Simulation summary

DFT-LDA gives a 3-layer MoSe2 nanosheet with AbA CaC AbA interlayer registry (stacking listed bottom to top, anions in uppercase) (remark: not checked against measurements) an Ev vs. top-surface vacuum level of -5.260 eV and a CBM vs. vacuum (top surface) of -4.322 eV.

HSE06 on r2SCAN+rVV10 geometries gives monolayer GeSe (SnS type) (with -2% strain applied along zigzag at constant armchair lattice parameter, initialized polar and then relaxed) (remark: not checked against measurements) a valence band maximum relative to the vacuum above (at 0.80 of the way from Γ to X) of -4.978 eV and a conduction-band minimum (CBM) located 0.77 of the way from Γ to Y, measured from the upper-surface vacuum level of -3.290 eV.

DFT-LDA gives a 4-layer stack of BN in Ab Ca Ab Bc stacking (sites lettered from the bottom, anions in capitals) (remark: not checked against measurements) an Ev vs. top-surface vacuum level of -5.886 eV and a CBM vs. vacuum (top surface) of -1.780 eV.

rev-vdW-DF2 gives the polar AbA BcB configuration of parallel bilayer MoS2 (-2% in-plane biaxial strain, sites labeled bottom to top, uppercase for anions and lowercase for cations) (remark: not checked against measurements) an Ev vs. top-surface vacuum level of -5.896 eV and a CBM vs. vacuum (top surface) of -4.501 eV.

rev-vdW-DF2 gives 4L WSe2 (AbA BaB AbA BaB) (stacking listed bottom to top, anions in uppercase) (remark: not checked against measurements) an Ev vs. top-surface vacuum level of -5.109 eV and a CBM vs. vacuum (top surface) of -4.043 eV.

optB86b-vdW gives the WSSe/WSe2 van der Waals bilayer (AbA BcB, upper layer ordered S-W-Se from the interface) (registry given bottom first, anions in caps, strained to a shared lattice constant a) (remark: not checked against measurements) an Ev vs. top-surface vacuum level of -4.659 eV and a CBM vs. vacuum (top surface) of -3.628 eV.

DFT-LDA gives a 5-layer stack of GaS in AbbA BccB CaaC AbbA BccB stacking (stacking listed bottom to top, anions in uppercase) (remark: not checked against measurements) an Ev vs. top-surface vacuum level of -5.793 eV and a CBM vs. vacuum (top surface) of -4.270 eV.

optB86b-vdW gives a stack of α-In2Se3-type In2S3 (fourfold side up), α-In2Se3-type In2S3 (fourfold side down) and α-In2Se3-type In2S3 (fourfold side down) (bottom to top) in AcBbA BcCaB CaAbC stacking (stacking listed bottom to top, anions in uppercase) (remark: not checked against measurements; rough, as the gap is nearly or fully closed) an Ev vs. top-surface vacuum level of -7.157 eV and a CBM vs. vacuum (top surface) of -7.199 eV.

optB86b-vdW predicts that a 3-layer stack of WSi2N4 in AbBcBbA BcCaCcB CbBaBbC stacking (stacking listed bottom to top, anions in uppercase) (remark: not checked against measurements) has an Ev vs. top-surface vacuum level of -5.164 eV and a CBM vs. vacuum (top surface) of -3.234 eV.

r2SCAN+rVV10 predicts that 2L α-In2Se3 (AcBbA/BcCaB, tetrahedral sides inward) (compressive normal stress of 0.5 GPa across the layers, letters run bottom to top, capital letters denote anions) (remark: not checked against measurements; a layer's own planes slip at some shifts, so it may keep its form only by symmetry) has a valence band edge position EV relative to E_vac above the slab (at 0.30 of the path from Γ to M) of -6.714 eV, a contribution of layer 1 from the bottom to the valence band maximum of 24 %, a contribution of layer 2 from the bottom to the valence band maximum of 76 %, an E_CBM at Γ w.r.t. the vacuum above the top surface of -5.783 eV, a projected weight of the lowest-energy conduction band state on layer 1 from the bottom of 48 % and a projected weight of the lowest-energy conduction band state on layer 2 from the bottom of 52 %.

rev-vdW-DF2 with spin-orbit coupling predicts that a pair of identically oriented InSe monolayers stacked as AbbA BccB (compressive normal stress of 0.5 GPa across the layers, letters run bottom to top, capital letters denote anions) (remark: not checked against measurements) has a valence-band maximum (VBM) energy referenced to the upper vacuum level, at a fraction 0.19 of the path from Γ to K of -5.784 eV, a contribution of layer 1 from the bottom to the valence band maximum of 50 %, a contribution of layer 2 from the bottom to the valence band maximum of 50 %, an E_CBM at Γ w.r.t. the vacuum above the top surface of -4.886 eV, a projected weight of the lowest-energy conduction band state on layer 1 from the bottom of 48 % and a projected weight of the lowest-energy conduction band state on layer 2 from the bottom of 52 %.

rev-vdW-DF2 predicts that a stack of α-In2Se3-type Ga2Se3 (fourfold side up), α-In2Se3-type Ga2Se3 (fourfold side up) and α-In2Se3-type Ga2Se3 (fourfold side down) (bottom to top) in AcBbA BaCcB CaAbC stacking (sites lettered from the bottom, anions in capitals) (remark: not checked against measurements; rough, as the gap is nearly or fully closed) has an Ev vs. top-surface vacuum level of -5.509 eV and a CBM vs. vacuum (top surface) of -5.535 eV.